Computed values

At the GGA-PBEsol level, Ru3Ni2 [Cmmm] shows a θ_D^el of 492.6 K.
At the revTPSS level, SiGe [P63mc] (+1% biaxial (10-10) strain at constant perpendicular cell length) shows a calculated direct band gap of 0.642 eV.
According to GGA-PBEsol, Ga3BP3Sb [Amm2] (remark: doubtful) has an ε_s of 13.
At the PET-OMat-S (machine-learned potential) level, VTaNbC3 [Imm2] shows an E_f of -0.5 eV per atom.
According to DD-RSH-CAM, Ge3SnO8 [Pmmm] has a calculated direct band gap of 4.708 eV.
At the HSE level, TaAu4 [I4/mmm] shows a cell volume per atom of 17 Å3/atom.
According to TASK, Ag3TaSe2Te2 [Cmm2] has a m_e* of 1.20 m0.
At the PET-MAD-S 1.6 (machine-learned potential) level, LaScOs [P4/nmm] (remark: doubtful: it relaxed to a cell whose proportions differ from the given one's by over 8%) shows a K_0 of 82 GPa.
According to r2SCAN+SOC, InGa4Bi5 [I-4m2] (lattice parameters set to InGa4Sb5 values) has a N(E) within ~0.2 eV of E_F of 0.080 states/eV per atom.
At the GGA-PBEsol level, Th2N2Se [P-3m1] (-1% uniaxial deformation along [1-100]) shows an ε_s of 21.
According to r²SCAN, La2FeAlO6 [I4/m] (+3% equibiaxial strain in (001)) (remark: not the ground state) has a cell volume per atom of 12 Å3/atom.
At the GGA-PBEsol level, SrCaGe2Se4 [P2/m] (+2.4% equibiaxial strain in (001)) shows an E_strained − E_unstrained of 7.106 meV/atom and a half-trace of the in-plane stress tensor (compression negative) of 1.863 GPa.
At the r²SCAN level, Rb2Cu2SSe [Amm2] shows an ε_s of 7.
According to PBEsol0, AgTlGeSe4 [I-4] has a calculated E_g of 1.7 eV.
According to TASK, AuNiS2 [R-3m] has a N(E) within ~0.2 eV of E_F of 0.644 states/eV per atom and a Fermi velocity averaged over the Fermi surface of 3.579 10⁵ m/s.
According to optB88-vdW, Sn6STe5 [P-3m1] (under 1 GPa) has a cell volume per atom of 31 Å3/atom.
According to rSCAN, Hf3Zn2In [P4/mmm] (+0.5% uniaxial strain along [001]) has a N(E) within ~0.2 eV of E_F of 0.720 states/eV per atom.
According to mBEEF, Sc3N2 [P-3m1] has a N(E) within ~0.2 eV of E_F of 0.352 states/eV per atom.
At the WC level, FeTi [R-3m] shows a N(E) within ~0.4 eV of E_F of 0.484 states/eV per atom.
At the rVV10 level, HfSn2SSe5 [P3m1] shows a wavenumber of the lowest-lying optical phonon at the Brillouin zone centre (negative if imaginary) of 17.94 cm^-1.
At the GGA-PBEsol level, Ga3AlAsBi3 [Pmm2] shows a calculated E_g of 0.0 eV.
According to GGA-PBEsol, Cd4MgSeTe4 [I-4m2] (remark: doubtful) has an average high-frequency dielectric constant of 7.952 and a static refractive index n(0) averaged over directions of 2.820.
According to HSE, In3GaN2As2 [Cm] (-1% equibiaxial strain in (010)) has an E_strained − E_unstrained of 2.239 meV/atom and a half-trace of the in-plane stress tensor (compression negative) of -1.869 GPa.
At the DFT-LDA level, MgZnO2 [Pmmn] (+1.5% biaxial (100) strain at constant perpendicular cell length) shows an E_strained − E_unstrained of 5.913 meV/atom and a half-trace of the in-plane stress tensor (compression negative) of 6.584 GPa.
According to HSE, Mg5Se3Te2 [Imm2] has a calculated E_g of 2.7 eV.
At the HSE level, AgF3 [P6322] (on the lattice of CuF3) shows a calculated E_g of 0.0 eV.
According to r²SCAN, IrPd3 [I4/mmm] has a N(E) within ~0.2 eV of E_F of 1.516 states/eV per atom, a Fermi velocity averaged over the Fermi surface of 2.805 10⁵ m/s, a ħω_p (directional average) of 5.316 eV, a bare in-plane plasma frequency ω_p,ab of 5.907 eV, a Drude plasma energy ħω_p along the c axis of 3.875 eV and a (ρλ)_avg over directions of 7.480 10⁻¹⁶ Ω m².
According to r²SCAN, Pt3Pd6TlCd2 [C2/m] has a N(E) within ~0.4 eV of E_F of 0.759 states/eV per atom and a highest zone-center phonon frequency of the computed cell of 191.2 cm^-1.
According to r²SCAN, Cs2SrPb2Se4 [C2/m] (-0.5% equibiaxial strain in (001)) (remark: without LO-TO splitting) has a highest-frequency Γ mode without LO–TO splitting of 178 cm^-1.
At the r²SCAN level, LiAlC [F-43m] shows a unit-cell edge length a of 4.897 Å, a density of 2.598 g/cm^3 and an avg. NN distance r_NN of 2.120 Å.
At the TM level, MgZn2S3 [P63mc] shows a calculated direct band gap of 2.541 eV.
According to GLLB-SC, Sc3InN4 [I4/mmm] (under 3 GPa) has a calculated direct band gap of 2.178 eV.